Calculated properties

We ran r²SCAN+rVV10 on KPF6 in R-3 and found that its E_form is -3.07 eV atom⁻¹. In the lab, KPF6 (phase not stated) shows a formation enthalpy of -2350.6 kJ/mol, or -3.0453 eV/atom.
We ran r²SCAN+rVV10 on ThReN3 in R-3c and found that its mass density is 12.63 g/cm^3, its signed distance to the hull of all other phases (positive above) is 5 meV atom⁻¹, its cohesive energy (E_coh) is 6.84 eV atom⁻¹ and its DOS(EF) is 0.50 per eV per atom.
When Ca2ThS3 in P4/nmm is calculated with r²SCAN, the net magnetization is 0.00 μB/atom.
When ThPtIn in P-62m is calculated with r²SCAN, the net magnetization is 0.00 μB/atom.